First-principles data

- Ga4AlAs5 in I-4: GGA-PBE hole effective mass (harmonic mean over directions) 0.101 m0
- Mo4S5SeTe2 in Cm: MACE-MPA-0+D3(BJ) (machine-learned potential) (remark: without LO-TO splitting) highest phonon wavenumber at q = 0 (without LO–TO splitting) 421 cm^-1
- hafnon (HfO4Si), (110)-oriented surface, 4.7 Å film: GGA-PBE calculated Eg 4.0 eV; vs experimental value: bulk HfO4Si (amorphous): band gap = 6.0 eV
- Hf3ZrO8 in I-42m, neutral Zr-on-Hf antisite (site 1 of 2), 24-atom cell: GGA-PBE calculated widest band gap in the vicinity of the Fermi level 4.353 eV, calculated energy gap between occupied and unoccupied states 4.353 eV
- rhombohedral BrIPb in R3m, no. 160, sheet, 2 layers: HSE06@PBE (remark: doubtful) ionization potential 6.9 eV
- monoclinic PdNi5 intermetallic in C2/m, no. 12, (100)-oriented surface, 7.5 Å film: GGA-PBEsol average DOS within approximately ±0.2 eV of the Fermi level 1.711 states/eV per atom, spin polarization ratio near the Fermi energy -82.37 %, maximum local spin moment 0.811 Bohr magnetons
- cubic cobalt nickel silicide CoNiSi in F-43m, no. 216, Al_Ni defect, 1 in 8: GGA-PBEsol average DOS within approximately ±0.4 eV of the Fermi level 1.147 states/eV per atom, spin polarization ratio near the Fermi energy -48.56 %, maximum local spin moment 1.049 Bohr magnetons
- trigonal C2SiW(11-20) surface in P3m1, no. 156, 6.2 Å film: r2SCAN+rVV10 (remark: doubtful) workfunction 4.8 eV
- monoclinic indium gallium selenide In2GaSe3 in Cm, no. 8, sheet, 1 layer: PBE+D3(BJ) cleavage energy 0.3 J m-2
- R8 Si, Ge_Si defect (site 2 of 2), 1 in 32: DFT-LDA (remark: doubtful: it includes the strain energy of another functional's geometry) substitutional energy 0.2 eV
- Ge2Si4C in Cm, Co substituting for Si (site 1 of 8), 1 in 16: r²SCAN substitutional energy 1.2 eV
- tetragonal Cs2FI in P4/mbm, no. 127, Te_I defect, 1 in 8: r²SCAN net spin magnetisation per cell 0.998 Bohr magnetons, maximum local spin moment 0.433 Bohr magnetons
- SSeSn, sheet: HSE (remark: doubtful) ionization potential 6.6 eV
- rhombohedral ordered In0.5Ga0.5S in R3m, no. 160: HSE06@PBE calculated Eg 1.6 eV
- rhombohedral aluminum oxide Al2O3(11-20) surface in R3m, no. 160, 7.5 Å film: GGA-PBE calculated Eg 3.3 eV; vs experimental value: bulk Al2O3 (phase not stated): band gap = 8.7 eV (approximate value)
- AuInSn intermetallic, (110) film, about 9 Å thick: PW91 workfunction 4.2 eV
- tetragonal ordered BeGe0.5Si0.5As2 in I-4, no. 82, Te_As defect, 1 in 16: GGA-PBEsol calculated widest band gap in the vicinity of the Fermi level 0.402 eV, calculated energy gap between occupied and unoccupied states 0.000 eV
- monoclinic palladium nickel silicide PdNiSi2 in P21/m, no. 11: GGA-PBE volume per atom 14 Å^3/atom
- orthorhombic CoAgCu3 intermetallic in Imm2, no. 44, (010)-oriented surface, 7.2 Å film: GGA-PBEsol average DOS within approximately ±0.2 eV of the Fermi level 0.906 states/eV per atom, spin polarization ratio near the Fermi energy -67.32 %, maximum local spin moment 1.779 Bohr magnetons
- monoclinic AlAs2Ga4InP4(010) surface in Cm, no. 8, 11.9 Å film: GGA-PBEsol surface energy γ 0.8 J m-2
- Ni2GeSi in P21/m, neutral Ni vacancy (site 1 of 2), 32-atom cell, from the pure elements: PET-OMat-S (machine-learned potential) energy of formation 1.6 eV
- trigonal AlAsBSb(11-20) surface in P3m1, no. 156, 3.8 Å film: DFT-LDA calculated min. direct gap 0.741 eV
- orthorhombic ordered W0.5Mo0.5GeSi in Cmmm, no. 65, v_Ge⁰ defect, 36-atom cell: r²SCAN average DOS within approximately ±0.4 eV of the Fermi level 0.294 states/eV per atom
- MgZnSiO4 in Imma: DFT-LDA calculated widest band gap in the vicinity of the Fermi level 2.967 eV, calculated energy gap between occupied and unoccupied states 2.967 eV